Computed values

1. tetragonal SrTiO₃(001) with a TiO₂ top layer, originally bare, after O-to-Cl substitution of 0.8 O per nm² at 2 Cl per replaced O, reaction O(surface) + 2 HCl(g) → 2 Cl(surface) + H2O(g), cell area 1.21 nm²: rev-vdW-DF2//r²SCAN+rVV10 (remark: not checked against measurements) mean reaction energy (from zero up to this coverage) -1.89 eV
2. initially bare Ag(100), after adsorbing 3.0 O per nm², reaction 1/2 O2(g) → O(surface), 1.33 nm² cell: rev-vdW-DF2//r²SCAN+rVV10 (remark: r2SCAN+rVV10 missed its lab check) mean reaction energy (from zero up to this coverage) -0.82 eV, mean reaction energy (from 0.8 per nm² up to this coverage) -0.83 eV
3. Ge(111), with one Cl on each top Ge atom, after adsorbing 3.2 Cl per nm², reaction Cl(g) → Cl(surface), 1.25 nm² cell: rev-vdW-DF2//r²SCAN+rVV10 (remark: r2SCAN+rVV10 missed its lab check on metals; a rebuilt layer, which a real surface needn't reach) mean reaction energy (from zero up to this coverage) -2.25 eV
4. bare 2×2-reconstructed Si(111) containing adatoms and rest atoms, following fluorine adsorption to 19.5 × 10¹⁴ cm⁻², reaction HF(g) → F(surface) + 1/2 H2(g), cell area 1.53 nm²: rev-vdW-DF2//r²SCAN+rVV10 (remark: r2SCAN+rVV10 missed its lab check on metals; a rebuilt layer, which a real surface needn't reach) mean reaction energy (from zero up to this coverage) -1.45 eV